{"compound": "LaGeTeO6", "space_group": "P312, no. 149", "method": "PBEsol", "ΔEf [eV atom⁻¹]": -2.00}